First-principles data

Formula	System	Theory	Remark	Calculated band center of the Sn s-derived in-gap state above the valence band edge [eV]	Calculated bottom of the Sn s level in the gap, above the valence band edge [eV]	Calculated E_top − E_VBM of the Sn s in-gap band [eV]	Fractional occupation of the Sn s level in the band gap [%]	Percentage of the Sn s defect level within the gap projected onto Sn [%]
MgZnO₂ (Pmc2₁) with 12.5% Sn substitution for Mg (2.6×10²¹ cm⁻³)	ordered alloy, periodic array of neutral dopants, at the undoped r2SCAN lattice, no spin-orbit coupling	LAK on r²SCAN geometries	not checked against measurements; the host is distorted throughout the cell	1.54	1.15	1.69	100	32